{"compound": "Ga11Nb18Sb", "space_group": "C2, #5", "method": "r2SCAN meta-GGA", "bulk modulus [GPa]": 177}
{"compound": "SnGa5Sb3Te", "space_group": "P1, #1", "method": "HSE06 hybrid DFT", "calculated least direct gap [eV]": 0.76, "calculated band gap with spin-orbit coupling [eV]": 0.54}
{"compound": "Ta8Ir", "space_group": "R-3", "method": "r2SCAN meta-GGA", "density [g/cm³]": 17.35, "energy above competing phases [meV/atom]": 36, "cohesive energy [eV/atom]": 8.07, "states at Fermi level [per eV per atom]": 0.82}
{"compound": "La3Cu3Bi4", "space_group": "I-43d", "system": "interstitial Al", "method": "the study of a defect (r2SCAN+rVV10, against HSE06's band edges)", "defect's formation energy in mid-gap, under the growth that favours it [eV]": 4.05, "interstitial's formation energy in mid-gap, from its element [eV]": 3.24}